At the r2SCAN + spin-orbit coupling level, CaMnGa₃ (I4̄m2, no. 119) shows a magnetic anisotropy constant of -0.24 MJ/m³ and a magnetic anisotropy energy of -0.15 meV per magnetic atom.
At the r²SCAN level, Ca₂LaGeS₄Cl₃ (Cmc2₁, no. 36) shows a quadrupole coupling size (La) of 37.2 MHz, a highest NQR line (La) of 7.97 MHz, a field gradient Vzz (Ge) of -1.42 ×10²¹ V/m², a field gradient's asymmetry (Ge) of 0.58, a quadrupole coupling size (Ge) of 6.73 MHz and a highest NQR line (Ge) of 1.09 MHz.
According to r²SCAN, YCuBN (P4/nmm, no. 129) has a field gradient Vzz (B) of -1.54 ×10²¹ V/m², a field gradient's asymmetry (B) of 0.00, a quadrupole coupling size (B) of 1.51 MHz, a highest NQR line (B) of 0.757 MHz, a field gradient Vzz (N) of -1.46 ×10²¹ V/m² and a field gradient's asymmetry (N) of 0.00.
According to r²SCAN, ScPtAuIn (F4̄3m, no. 216) has an electrons per atom (filled shells, Sc 3d) of 1.8, a band centre from the Fermi level (filled shells, Sc 3d) of -2.76 eV, an electrons per atom (filled shells, Pt 5d) of 9.1, a band centre from the Fermi level (filled shells, Pt 5d) of -3.27 eV, an electrons per atom (filled shells, Au 5d) of 9.6 and a band centre from the Fermi level (filled shells, Au 5d) of -5.25 eV.
At the r2SCAN shifted to the HSE06 gap level, InAlMoO₆ (P4₂nm, no. 102) shows a theoretical onset above band gap of 0.65 eV, an onset of direct absorption at 10 per μm of 3.54 eV, a direct absorption at 589 nm of 0.00 per μm and an efficiency of an ideal solar cell 0.5 μm thick by direct absorption of 2.8 %.
At the r2SCAN+rVV10 level, Tm2GeI2 (R-3m) shows a nearest neighbours (Tm–Ge) of 2.83 Å and a nearest neighbours (Tm–I) of 3.10 Å.
According to r2SCAN+U, A-site-ordered BaLaMn₂O₆ has an electrons per atom (filled shells, Ba 5p) of 5.9, a band centre from the Fermi level (filled shells, Ba 5p) of -11.13 eV, an electrons per atom (filled shells, La 5d) of 1.1, a band centre from the Fermi level (filled shells, La 5d) of -3.54 eV, an electrons per atom (filled shells, La 4f) of 0.2 and a band centre from the Fermi level (filled shells, La 4f) of -2.53 eV.
According to r²SCAN, La₅Si₃O₁₃ (P6₃/m, no. 176) has a mean electron effective mass of 2.80 m_e.
According to r²SCAN, Li₂ZnCl₄ (Pnma, no. 62) has a nearest neighbours (Zn–Cl) of 2.23 Å and a nearest neighbours (Li–Cl) of 2.52 Å.
At the r²SCAN level, V₃Cr₂ (I4/mmm, no. 139) shows a states at the Fermi level per eV per atom of its element (V 3d) of 0.90 and a states at the Fermi level per eV per atom of its element (Cr 3d) of 0.68.
According to r²SCAN, Zn₄GaAl₅ (C2/m, no. 12) has a formation energy of 0.13 eV/atom.
According to r²SCAN, SrPtF₅ (C2/c, no. 15) has an interband ε2 (3 eV) of 0.04 and an interband ε2 (5 eV) of 0.13.
At the r²SCAN level, Hf3Ir7Si4 (C2/m) shows an interband ε2 (0.5 eV) of 46, an interband ε2 (0.75 eV) of 24, an interband ε2 (1 eV) of 25, an interband ε2 (1.25 eV) of 24, an interband ε2 (1.5 eV) of 22 and an interband ε2 (2 eV) of 19.
At the r²SCAN level, ZrPdCu₄ (F4̄3m, no. 216) shows a unscreened plasma energy of free electrons of 2.98 eV, a lowest plasmon of 9.53 eV, a plasmonic quality −ε1/ε2 at 633 nm of 0.00, a sunlight absorbed by an opaque piece of 41 %, a daylight through a 10 nm film of 20 % and a mean interband ε2 from 800 to 2500 nm of 42.
According to r²SCAN, body-centered cubic K has a plasma frequency of 4.22 eV, a rms Fermi velocity of 8.32 ×10⁵ m/s and a resistivity times mean free path of 22.9 ×10⁻¹⁶ Ω m². In experiments on it, the plasma energy is 3.9 eV.
According to r²SCAN, CaIr₂Si₂ (I4/mmm, no. 139) has an interband ε2 (0.5 eV) of 9.3, an interband ε2 (0.75 eV) of 12, an interband ε2 (1 eV) of 19, an interband ε2 (1.25 eV) of 22, an interband ε2 (1.5 eV) of 15 and an interband ε2 (2 eV) of 14.
At the HSE06 level, C₆H₄Ag₂AsNO₆ (P2₁, no. 4) shows a theoretical band gap of 2.03 eV.
According to r²SCAN, ZrTiTaNb (F4̄3m, no. 216) has a nearest neighbours (Ti–Ta) of 2.92 Å, a nearest neighbours (Zr–Nb) of 2.92 Å and a nearest neighbours (Zr–Ti) of 2.92 Å.
According to HSE06, C15H15NO3 (P21) has a theoretical least direct gap of 5.14 eV and a theoretical band gap with spin-orbit coupling of 5.12 eV.
At the r²SCAN level, TmCo₂B₂C (I4/mmm, no. 139) shows an absorption of a small sphere in water (400 to 700 nm) of 17 μm²/μm³ and an absorption of a small sphere in water (700 to 1350 nm) of 4.6 μm²/μm³.
According to r²SCAN, Cs₃Y₃HfS₈ (R3̄m, no. 166) has a r2SCAN gap without the coupling of 2.25 eV.
According to r²SCAN, Gd₂Co₃Zn₁₄ (R3̄m, no. 166) (remark: metallic, and in good metals electrons carry most of the heat) has a bulk over shear modulus of 1.82, a longitudinal sound speed of 4.63 km/s, a transverse sound speed of 2.61 km/s, a mean sound speed of 2.90 km/s, a Debye temperature of 350 K and a minimum lattice thermal conductivity of 0.90 W/(m K).
According to r²SCAN, EuU₄N₅ (R3̄m, no. 166) has a nearest neighbours (U–N) of 2.38 Å and a nearest neighbours (Eu–N) of 2.61 Å.
At the r²SCAN level, Nb₃Co₈Pt (P3m1, no. 156) shows a states at Fermi level with spin-orbit coupling of 0.97 per eV per atom and a cohesive energy with spin-orbit coupling of 5.25 eV/atom.
At the r²SCAN level, Ti₂MoPt (P4/mmm, no. 123) shows a field gradient Vzz (Ti) of 1.93 ×10²¹ V/m², a field gradient's asymmetry (Ti) of 0.36, a quadrupole coupling size (Ti) of 11.5 MHz, a highest NQR line (Ti) of 2.44 MHz, a field gradient Vzz (Mo) of -7.15 ×10²¹ V/m² and a field gradient's asymmetry (Mo) of 0.00.
According to r2SCAN shifted to the HSE06 gap, Li₄PtRuO₆ (C2, no. 5) has a refractive index at 589 nm (perpendicular to the ab plane) of 2.24, a refractive index at 589 nm (along a) of 2.41 and a refractive index at 589 nm (along b) of 2.88.
At the r²SCAN level, BaCaGa₂Si₂ (P6₃/mmc, no. 194) shows an elastic constant (C11) of 142 GPa, an elastic constant (C12) of 37.3 GPa, an elastic constant (C13) of 22.1 GPa, an elastic constant (C33) of 80.6 GPa and an elastic constant (C44) of 39.3 GPa.
At the r2SCAN+rVV10 level, K4U3S10 (I4mm) shows a states at Fermi level with spin-orbit coupling of 0.38 per eV per atom.
According to r²SCAN, DyCuW₂O₈ (P1̄, no. 2) has an electrons per atom (filled shells, Dy 5d) of 1.1, a band centre from the valence band top (filled shells, Dy 5d) of -5.52 eV, an electrons per atom (filled shells, Cu 3d) of 9.6, a band centre from the valence band top (filled shells, Cu 3d) of -0.82 eV, an electrons per atom (filled shells, W 5d) of 3.1 and a band centre from the valence band top (filled shells, W 5d) of -6.46 eV.
According to r2SCAN+rVV10, K₂Zn₃Cl₈ (C2/m, no. 12) has a nearest neighbours (Zn–Cl) of 2.22 Å and a nearest neighbours (K–Cl) of 3.08 Å.
According to r2SCAN+rVV10, C₁₂H₁₁IN₂O (P1̄, no. 2) has a hole mass (at 15° from a) of 3.6 m_e, a hole mass (at 26° from [11−1]) of 7.4 m_e and a hole mass (at 8° from [1−1−1]) of 13 m_e.
At the r²SCAN level, VWCr₂ (P4/mmm, no. 123) shows a nearest neighbours (V–Cr) of 2.58 Å and a nearest neighbours (W–Cr) of 2.58 Å.